mBEEF gives AgAu₄Sn (space group C2/m) a D(E) averaged from about 0.2 eV below to about 0.2 eV above EF of 0.242 states/eV per atom.
MS-B86bl predicts that a Pd₅Zn(101̄0) slab (space group P6̄2m) (8.2 Å film) has a D(E) averaged from about 0.2 eV below to about 0.2 eV above EF of 1.657 states/eV per atom.
HSE06 gives an Au₂Ba₈P(1 0 0) slab (space group C2/m) (13.2 Å film) a D(E) averaged from about 0.2 eV below to about 0.2 eV above EF of 0.744 states/eV per atom.
PBEsol predicts that the (010) surface of MnFe3Co (space group Imm2) (3.5 Å film) has a D(E) averaged from about 0.2 eV below to about 0.2 eV above EF of 1.136 states/eV per atom, a spin polarisation near the Fermi level of -40.62 % and a maximum site-projected spin moment of 3.101 μB.
HISS predicts that a MoTi₄(0 1 0) slab (space group P2₁/m) (8.7 Å film) has a D(E) averaged from about 0.2 eV below to about 0.2 eV above EF of 0.716 states/eV per atom.
PBEsol predicts that a Co₅Se₈(0 0 1) slab (space group F4̄3m) (9.7 Å film) has a D(E) averaged from about 0.2 eV below to about 0.2 eV above EF of 0.699 states/eV per atom.
vdW-DF-cx predicts that an Au₂Hf₂In(1 0 0) slab (space group P4₂/mnm) (11.2 Å film) has a D(E) averaged from about 0.2 eV below to about 0.2 eV above EF of 0.776 states/eV per atom.
LDA predicts that RhTi₂ (space group I4/mmm) has a D(E) averaged from about 0.2 eV below to about 0.2 eV above EF of 0.517 states/eV per atom and a mean Fermi velocity ⟨vF⟩ of 3.856 10⁵ m/s.
r²SCAN predicts that the (11-20) surface of Nb3V4Sn2 (space group P-3m1) (6.7 Å film) has a D(E) averaged from about 0.2 eV below to about 0.2 eV above EF of 1.035 states/eV per atom.
BEEF-vdW predicts that a Bi₂HfP₂Ti₃(112̄0) slab (space group P3m1) (3.7 Å film) has a D(E) averaged from about 0.2 eV below to about 0.2 eV above EF of 0.785 states/eV per atom.
PBEsol gives a Pd₈Pt₂Rh(1 1 0) slab (space group C2/m) (11.2 Å film) a D(E) averaged from about 0.2 eV below to about 0.2 eV above EF of 2.036 states/eV per atom.
MS-B86bl gives Nb2CN (space group Cmc21) a D(E) averaged from about 0.2 eV below to about 0.2 eV above EF of 0.505 states/eV per atom.
PBEsol predicts that a (001) surface slab of Ga₂N₅Sc₃ (about 8 Å thick ({110} on the underlying cubic axes), with As for the outermost N) has a D(E) averaged from about 0.2 eV below to about 0.2 eV above EF of 0.239 states/eV per atom.
r2SCAN+SOC gives Ti5In (space group P-62m) a D(E) averaged from about 0.2 eV below to about 0.2 eV above EF of 0.822 states/eV per atom.
PBEsol gives a CoCuPt(1 0 0) slab (space group I4mm) (6.7 Å film) a D(E) averaged from about 0.2 eV below to about 0.2 eV above EF of 1.080 states/eV per atom, a spin polarisation near the Fermi level of -62.51 % and a maximum site-projected spin moment of 1.963 μB.
vdW-DF2 predicts that a (110) surface slab of Pd₈Te (about 12 Å thick) has a D(E) averaged from about 0.2 eV below to about 0.2 eV above EF of 1.069 states/eV per atom.
HSE06 gives a LiNbO3-type LiO₃Re(112̄0) slab (10.1 Å film) a D(E) averaged from about 0.2 eV below to about 0.2 eV above EF of 0.271 states/eV per atom.
BEEF-vdW predicts that the (100) surface of Au3InSb2 (space group I4/mmm) (7.9 Å film) (remark: doubtful) has a D(E) averaged from about 0.2 eV below to about 0.2 eV above EF of 0.594 states/eV per atom.
vdW-DF3-opt2 predicts that PdAu2Cu2Zn2 (space group C2/m) has a D(E) averaged from about 0.2 eV below to about 0.2 eV above EF of 0.295 states/eV per atom.
r2SCAN+rVV10 predicts that a BaIrP(0 1 0) slab (space group Cmce) (7.7 Å film) has a D(E) averaged from about 0.2 eV below to about 0.2 eV above EF of 0.499 states/eV per atom.
WC gives a (0001) surface slab of Co₄Fe (about 8 Å thick ({111} on the underlying cubic axes), with Pt for the outermost Co) a D(E) averaged from about 0.2 eV below to about 0.2 eV above EF of 0.845 states/eV per atom, a spin polarisation near the Fermi level of -50.90 % and a maximum site-projected spin moment of 2.628 μB.
r²SCAN predicts that a CaGa₂Ni(0 0 1) slab (space group Cmcm) (17.2 Å film) has a D(E) averaged from about 0.2 eV below to about 0.2 eV above EF of 0.476 states/eV per atom.
LDA gives a (100) surface slab of C₄MoW₃ (about 7 Å thick ({11-20} on the underlying hexagonal axes), with Cr for the outermost Mo) a D(E) averaged from about 0.2 eV below to about 0.2 eV above EF of 0.442 states/eV per atom.
r2SCAN+SOC predicts that AuPdSb₂ (space group P3̄m1) has a D(E) averaged from about 0.2 eV below to about 0.2 eV above EF of 0.405 states/eV per atom and a mean Fermi velocity ⟨vF⟩ of 7.595 10⁵ m/s.
r²SCAN gives a free-standing 2D crystal of CuNiS₄ (space group C2/c) (1 layer) (remark: doubtful: the average over energy may be far from the value at the Fermi level itself, and can even change the other way) a D(E) averaged from about 0.2 eV below to about 0.2 eV above EF of 0.510 states/eV per atom.
PBEsol predicts that the (010) surface of Mn2Rh3Ge (space group Cmmm) (12.8 Å film) has a D(E) averaged from about 0.2 eV below to about 0.2 eV above EF of 0.613 states/eV per atom, a spin polarisation near the Fermi level of 43.45 % and a maximum site-projected spin moment of 3.937 μB.
PBEsol predicts that a Ca₃Ge₄Ir₂(0 1 0) slab (space group C2/m) (6.4 Å film) has a D(E) averaged from about 0.2 eV below to about 0.2 eV above EF of 0.474 states/eV per atom.
PBEsol predicts that the (10-10) surface of Y6GaSb2 (space group P-62m) (14.1 Å film) has a D(E) averaged from about 0.2 eV below to about 0.2 eV above EF of 1.304 states/eV per atom.
vdW-DF3-opt2 gives a CHf₂In₂Ti₄(1 0 1) slab (space group I4/mmm) (4.9 Å film) a D(E) averaged from about 0.2 eV below to about 0.2 eV above EF of 1.466 states/eV per atom.
WC gives the (110) surface of FePt2Zn (space group P4/mmm) (5.9 Å film) a D(E) averaged from about 0.2 eV below to about 0.2 eV above EF of 0.729 states/eV per atom, a spin polarisation near the Fermi level of -38.23 % and a maximum site-projected spin moment of 3.085 μB.
HSE06 gives a Ga₂Rh₂Sr(1 0 0) slab (space group P4/nmm) (4.3 Å film) (remark: doubtful) a D(E) averaged from about 0.2 eV below to about 0.2 eV above EF of 0.207 states/eV per atom.
mBEEF predicts that a free-standing 2D crystal of Se₆TaZr₂ (space group C2/m) (2 layers) has a D(E) averaged from about 0.2 eV below to about 0.2 eV above EF of 0.331 states/eV per atom.